Task: estimate the r2SCAN+SOC result for hole transport in CdIn4P4Se (R3m, #160) (remark: The undoped crystal's own electrons and holes change the coefficient by 10 μV/K or more up to 10¹⁸ per cm³ at 900 K, and the second set's often at heavier doping and lower temperature too. Those values hang on the gap, and on giving electrons and holes the same relaxation time. r2SCAN usually makes a gap too narrow. HSE06 gives these bands a gap of 1.24 eV).
Answer: Seebeck coefficient at 600 K (doping 1e+18 per cm³) 584 μV/K, Seebeck coefficient at 600 K (doping 1e+19 per cm³) 388 μV/K, Seebeck coefficient at 600 K (doping 1e+20 per cm³) 208 μV/K and Seebeck coefficient at 600 K (doping 1e+21 per cm³) 77 μV/K

Q: What does r2SCAN meta-GGA give for Ca2OTe (P4/nmm, #129)?
A: The rms displacement along one axis at 298 K (Ca) is 0.107 Å, the rms displacement along one axis at 298 K (O) is 0.095 Å and the rms displacement along one axis at 298 K (Te) is 0.102 Å.